DFT results

Formula, Space group, Theory, Result
orthorhombic V4C2As, "Pnma, #62", DFT (r2SCAN), mean Bader charge (V) 1.23 e; mean Bader charge (C) -1.83 e; mean Bader charge (As) -1.25 e
monoclinic Ni8Ga2Si, "C2/m, #12", DFT (r2SCAN), interband ε2 (3 eV) 8.2; interband ε2 (5 eV) 8.5
Pr6Fe13Zn, I4/mcm, DFT (r2SCAN), energy of formation 0.01 eV/atom
tetragonal Ba4AgIn, "P4/mmm, #123", DFT (r2SCAN), "electrons per atom (filled shells, Ba 5p) 6.0; band centre from the Fermi level (filled shells, Ba 5p) -14.50 eV; electrons per atom (filled shells, Ag 4d) 9.9; band centre from the Fermi level (filled shells, Ag 4d) -4.73 eV; electrons per atom (filled shells, In 5s) 1.7; band centre from the Fermi level (filled shells, In 5s) -5.01 eV"
monoclinic Mg4NF5, "C2/m, #12", DFT (r2SCAN), gap slope with pressure 42.5 meV/GPa; computed gap slope with log volume -2.74 eV; computed least direct gap slope with log volume -2.74 eV; hydrostatic bulk modulus 64.4 GPa
monoclinic Y3Ni3Ga8, "C2/m, #12", DFT (r2SCAN), interband ε2 (3 eV) 17; interband ε2 (5 eV) 9.0
tetragonal HfTiMoAu, "P4mm, #99", DFT (r2SCAN), nearest neighbours (Ti–Mo) 2.72 Å; nearest neighbours (Hf–Mo) 2.83 Å; nearest neighbours (Ti–Au) 2.87 Å
hexagonal LiLaBi, "P6_3/mmc, #194", r2SCAN+rVV10, states at the Fermi level per eV per atom of its element (La 5d) 1.50; states at the Fermi level per eV per atom of its element (La 4f) 0.14; states at the Fermi level per eV per atom of its element (Bi 6s) 0.002; states at the Fermi level per eV per atom of its element (Bi 6p) 0.069